Simulation summary

Within rev-vdW-DF2//r2SCAN+rVV10, the reaction IMe → C5H7N2* + H* (by C-H scission; IMe = 1,3-dimethylimidazol-2-ylidene) on W (110), bare (surface cell area 1.13 nm²) (remark: not checked against measurements) is found to have a ΔE, separated reactants → adsorbed products, annealed surface of -3.88 eV.